Simulation summary

DFT-HSE06 run on TaRu2 (space group Cmmm) finished: DOS near EF (about ±0.2 eV) = 0.699 states/eV per atom
DFT-PBEsol run on CaRu2Zn2B (space group P4/mmm, no. 123) finished: heat of formation = -0.21 eV atom⁻¹
PET-OMat-S (machine-learned potential) run on Y2ZnAlC (space group P4/mmm, no. 123) finished: Voigt–Reuss–Hill shear modulus = 62.27 GPa, E_VRH = 150.8 GPa, elastic constant C11 = 183.3 GPa, elastic constant C12 = 29.33 GPa, elastic constant C13 = 34.59 GPa, elastic constant C33 = 222.8 GPa
PET-OMat-S (machine-learned potential) run on Al6PAs5 (space group P-4m2, no. 115), under 1 GPa pressure finished: κl,avg (300 K) = 46.64 W/mK, lattice thermal conductivity perpendicular to the c axis at room temperature = 51.60 W/mK, c-axis κ_lat at room temperature = 36.70 W/mK, lattice thermal conductivity (κxx + κyy + κzz)/3 at room temperature with one isotope per element = 46.64 W/mK
r²SCAN+rVV10 run on Ni5SbTe2 (space group I4/mmm), at 4 GPa finished: theoretical band gap Eg = 0.00 eV
DFT-PBEsol run on HfCu4Zn (space group F-43m, no. 216) finished: νH = 0.302, longitudinal sound speed in the polycrystalline material = 4.912 km s⁻¹, polycrystalline shear wave velocity = 2.616 km s⁻¹, ΘD (elastic) = 368.2 K
DFT-PBEsol run on Ag, ε_biax = +0.75% in the (110) plane finished: DOS near EF (about ±0.2 eV) = 0.264 states/eV per atom, average band velocity magnitude at EF = 14.15 10⁵ m/s, orientationally averaged unscreened plasma frequency = 9.184 eV, orientationally averaged ρλ figure of merit = 8.374 10⁻¹⁶ Ω m², strain energy = 0.908 meV per atom, mean in-plane normal stress in the tension-positive convention = 1.320 GPa [experiment: unstrained Ag (Fm-3m): plasma energy 9 eV]
DFT-PBEsol run on HfZrZnIn (space group I4/mmm, no. 139), under 15 GPa pressure finished: lowest q = 0 optical phonon frequency ν_opt (minus sign if imaginary) = 89.58 1/cm
r²SCAN+rVV10 run on Ta4Cr (space group R-3m, no. 166) finished: DOS near EF (about ±0.2 eV) = 1.056 states/eV per atom
HISS run on FeCo5 (space group P-62m, no. 189) (remark: doubtful: the cell isn't fully relaxed) finished: magnetization M = 2.24 μ_B/atom
rVV10 run on Ta4Si3GeS4 (space group I-42m, no. 121) finished: elastic constant C33 = 112.8 GPa, elastic constant C44 = 80.60 GPa, νH = 0.281, longitudinal sound speed in the polycrystalline material = 4.878 km s⁻¹, polycrystalline shear wave velocity = 2.694 km s⁻¹, ΘD (elastic) = 352.8 K
DFT-r2SCAN run on cristobalite-type BAsO4 (space group I-4, no. 82), ε_biax = +1.2% in the (110) plane finished: lowest q = 0 optical phonon frequency ν_opt (minus sign if imaginary) = 206.2 1/cm, κl,avg (300 K) = 41.56 W/mK, lattice thermal conductivity perpendicular to the c axis at room temperature = 42.70 W/mK, c-axis κ_lat at room temperature = 39.29 W/mK, lattice thermal conductivity (κxx + κyy + κzz)/3 at room temperature with one isotope per element = 41.67 W/mK